Computed values

According to PW6B95-D3(BJ)//ωB97X-D3(BJ), the gas-phase oxygen transfer Ir(acac) + N2O → IrO(acac) + N2 (acac: acetylacetonate) (remark: the same calculation in ωB97M-V missed its lab check on activation energies; strong spin-orbit coupling is left out) has a transition-state enthalpy relative to the separated reactants at 298 K for the triplet pathway of 4.8 kJ mol⁻¹.
At the ωB97M(2)//PBE0-D3(BJ) level, the gas-phase reaction MoEt6 → MoHEt5 + C2H4 (remark: not checked against measurements) shows a one-step activation enthalpy at 298 K of 86.6 kJ mol⁻¹.
At the r²SCAN-D4//ωB97X-D3(BJ) level, the insertion TiI4(g) + SiF2(g) → Ti(SiF2I)I3(g) (remark: the same calculation in ωB97M-V missed its lab check on activation energies) shows an activation enthalpy at 298 K relative to the separated reactants on the singlet surface of -8.8 kJ mol⁻¹.
At the CCSD(T)//PBE0-D3(BJ) level, the gas-phase reaction As(NEt2)3 → AsH(NEt2)2 + EtN=CHMe (remark: not checked against measurements) shows a one-step activation enthalpy at 298 K of 303.9 kJ mol⁻¹.
According to PW6B95-D3(BJ)//ωB97X-D3(BJ), the gas-phase protolysis MoH2Cp2 + CH3OH → MoH(CH3O)Cp2 + H2 (remark: the same calculation in ωB97M-V missed its lab check on activation energies) has an activation enthalpy at 298 K relative to the separated reactants on the singlet surface of 215.1 kJ mol⁻¹.
At the ωB97M-V//PBE0-D3(BJ) level, the gas-phase reaction ZnH(vinyl) → ZnH2 + C2H2 (remark: not checked against measurements) shows a one-step activation enthalpy at 298 K of 228.3 kJ mol⁻¹, a ΔG^‡ for one step at 298 K, 1 bar of 229 kJ mol⁻¹, a ΔG^‡ for one step at 500 K, 1 bar of 229 kJ mol⁻¹ and a ΔG^‡ for one step at 700 K, 1 bar of 228 kJ mol⁻¹.
According to PBE0-D3(BJ), the gas-phase reaction Al(CH3CH(CH2)CH3)2(N(CH3)2) → Al(CH3CH(CH2)CH2)(CH3CH(CH2)CH3) + HN(CH3)2 (remark: the same calculation in ωB97M-V missed its lab check on main-group barriers; the saddle lies below the separated products) has a ΔH‡(298 K), single step of 149.8 kJ mol⁻¹ and an activation entropy of an individual reaction step at 298 K and 1 bar of -18 J/(mol K).
At the ωB97M(2)//PBE0-D3(BJ) level, the gas-phase reaction ZnH(NEt2) → ZnH2 + EtN=CHMe (remark: not checked against measurements) shows a one-step activation enthalpy at 298 K of 168.7 kJ mol⁻¹.
At the r²SCAN-D4//ωB97X-D3(BJ) level, the metathesis reaction WCl<sub>5</sub> + SiH<sub>2</sub>I<sub>2</sub> → WCl<sub>4</sub>I + SiH<sub>2</sub>ClI in the gas phase (remark: not checked against measurements; strong spin-orbit coupling is left out) shows an enthalpy of activation at 298 K (doublet pathway, from separated reactants) of 50.1 kJ mol⁻¹.
At the PW6B95-D3(BJ)//ωB97X-D3(BJ) level, gas-phase ligand exchange between PtCl2(CO)2 and Zn(C2H5)2 to form Pt(C2H5)Cl(CO)2 and Zn(C2H5)Cl (remark: not checked against measurements) shows an activation enthalpy at 298 K relative to the separated reactants on the singlet surface of 16.6 kJ mol⁻¹.
At the r²SCAN-D4//ωB97X-D3(BJ) level, the gas-phase oxygen transfer RhCl3 + N2O → RhOCl3 + N2 (remark: the same calculation in ωB97M-V missed its lab check on activation energies; a ground state's spin is unsure) shows an activation enthalpy at 298 K relative to the separated reactants on the singlet surface of 59.3 kJ mol⁻¹.
At the ωB97M-V//PBE0-D3(BJ) level, the gas-phase reaction Rh(EtCp)(CO)2 + H2 → RhH(CO)2 + EtCpH (remark: not checked against measurements; the saddle lies below the separated products; oxidative addition wasn't searched) shows a single-step enthalpy barrier at 298 K from separated reactants of 156.3 kJ mol⁻¹, a Gibbs free energy of activation at 298 K and 1 bar (one step, relative to separated reactants) of 190 kJ mol⁻¹, a Gibbs free energy of activation at 500 K and 1 bar (one step, relative to separated reactants) of 214 kJ mol⁻¹ and a Gibbs free energy of activation at 700 K and 1 bar (one step, relative to separated reactants) of 240 kJ mol⁻¹.
According to CCSD(T)//PBE0-D3(BJ), the gas-phase reaction SiCl3OC(CH3)(CHC(CH3)(O)) → CH3C(O)CHCCH2 + SiCl3OH (remark: the same calculation in ωB97M-V missed its lab check on main-group barriers) has a ΔH‡(298 K), single step of 307.8 kJ mol⁻¹.
According to r²SCAN-D4//ωB97X-D3(BJ), the gas-phase reaction CoCp(CO) + Si(NH2)(OSiH3)3 → CoH(NHSi(OSiH3)3)Cp(CO) (second reactant: a molecular model of an amino group on oxide; surface modeled: silicon oxynitride) (remark: not checked against measurements) has a transition-state enthalpy relative to the separated reactants at 298 K for the triplet pathway of 89.9 kJ mol⁻¹.
According to r²SCAN-D4//ωB97X-D3(BJ), the gas-phase silylation Mo((CH3)3CN)2(N(CH3)2)2 + SiH4 → Mo((CH3)3CN)2(N(CH3)2)(SiH3) + HN(CH3)2 (remark: not checked against measurements) has an activation enthalpy at 298 K relative to the separated reactants on the singlet surface of 117.1 kJ mol⁻¹.
According to PBE0-D3(BJ)//ωB97X-D3(BJ), the gas-phase reaction Si(CH3)3(N(CH3)2) + cyclo[CH2SiH2CH2SiH2] → Si(CH3)3(CH2SiH2CH2SiH2N(CH3)2) (second reactant: a molecular model of a carbosilane ring of two Si; surface modeled: a low-k organosilicate) (remark: not checked against measurements) has an activation enthalpy at 298 K relative to the separated reactants on the singlet surface of 131.6 kJ mol⁻¹.